IrGe2 (space group I4/mcm) was studied in HSE, where its bulk modulus equals 183 GPa.

Within GGA-PBEsol, Rh$_4$Pt$_3$Ir (space group R-3m) is found to have a bulk modulus of 305 GPa.

TaNb2Ru (space group F-43m) was studied in GGA-PBEsol, where its bulk modulus equals 231 GPa.

Zn$_3$CoMg$_2$ (space group R-3m) was studied in GGA-PBEsol, where its bulk modulus equals 96 GPa.

Ba2TiNbO6 (space group Fm-3m) was studied in MACE-MPA-0 (machine-learned potential), where its bulk modulus equals 156 GPa.

Within GGA-PBEsol, Mg$_4$KPAs$_2$ (space group P4/mmm) is found to have a bulk modulus of 29 GPa.

Within GGA-PBEsol, In5P3As2 (space group C2) is found to have a bulk modulus of 62 GPa.

Within GGA-PBEsol, ordered LaCo$_4$Al$_{0.5}$Ga$_{0.5}$ (space group Immm) is found to have a bulk modulus of 134 GPa.

Within optB88-vdW, CdSbI (space group P21/m) (remark: doubtful: the cell is unstable against strain in DFT) is found to have a bulk modulus of 18 GPa.

Within PET-OMat-S+D3(BJ) (machine-learned potential), Ga$_3$B$_2$As$_4$Sb (space group R3m) is found to have a bulk modulus of 81 GPa.

PbRhHfLi (space group F-43m) was studied in PET-MAD-S 1.6 (machine-learned potential), where its bulk modulus equals 119 GPa.

RhZrLiGe (space group F-43m) was studied in GGA-PBEsol, where its bulk modulus equals 149 GPa.

Sc4BiSb3S4 (space group I4mm) was studied in GGA-PBEsol, where its bulk modulus equals 64 GPa.

Within PET-OMat-S (machine-learned potential), CaCs$_2$BrClI$_2$ (space group Immm) is found to have a bulk modulus of 13 GPa.

Within GGA-PBEsol, Cs6OPo2 (space group P-3m1) is found to have a bulk modulus of 13 GPa.

SnCaSr (space group F-43m) was studied in DFT-LDA, where its bulk modulus equals 32 GPa.

Within rVV10, ordered Mg$_{0.25}$Cd$_{0.25}$Zn$_{0.5}$O (space group Pmm2) is found to have a bulk modulus of 116 GPa.

Ga$_2$PdHf (space group P4/mmm) was studied in SevenNet-0 (machine-learned potential), where its bulk modulus equals 124 GPa.

Al$_3$ZnTi$_2$ (space group R-3m) was studied in HSE, where its bulk modulus equals 121 GPa.

Within GGA-PBEsol, Al4PN3 (space group P-43m) is found to have a bulk modulus of 155 GPa.

HfV2Rh9 (space group P-3m1) was studied in GGA-PBEsol, where its bulk modulus equals 272 GPa.

Within GGA-PBEsol, NiFe$_4$Cr (space group F-43m) (remark: doubtful) is found to have a bulk modulus of 192 GPa.

Within PET-OMat-S+D3(BJ) (machine-learned potential), ordered InSBr$_{0.5}$I$_{0.5}$ (space group Cm) is found to have a bulk modulus of 19 GPa.

TaNa$_3$Se$_2$Po$_2$ (space group Fmm2) was studied in GGA-PBEsol, where its bulk modulus equals 19 GPa.